Crystal; Symmetry; System; Theory; Remark; Result
Li2RuNbO6 (lithium ruthenium niobium oxide); No. 13; (111) facet; r2SCAN; perhaps lowered by a distortion; specific surface energy 1.00 J/m2
NiMnTi2N4 (nickel manganese titanium nitride); No. 59; -; r2SCAN; -; average volume per atom 10.7 Å3/atom
In20As11N9; P21; no spin; r2SCAN+rVV10; -; "crystal density 6.13 g/cm^3; cohesive energy 3.45 eV/atom; DOS at the Fermi level 0.005 per eV per atom"
intermetallic Cu3Sn2; No. 187; -; r2SCAN; -; net spin moment 0.00 μB per atom
orthorhombic ZnSnN2; No. 33; -; r2SCAN; -; "modulus of elasticity in shear 70 GPa; tensile modulus 182 GPa"
La2GdO4 (lanthanum gadolinium oxide); No. 164; -; r2SCAN; -; ΔHf -3.49 eV/atom
Ta2MnB4 (tantalum manganese boride); No. 71; -; r2SCAN; -; bulk modulus B0 250 GPa
Co2O(PO4); No. 15; -; r2SCAN+U; -; "maximum altermagnetic splitting ΔE_max 0.47 eV; average altermagnetic spin splitting 0.082 eV; altermagnetic (AM) stabilisation energy ΔE = min(E_non-AM) − min(EAM) 115.5 meV per magnetic atom"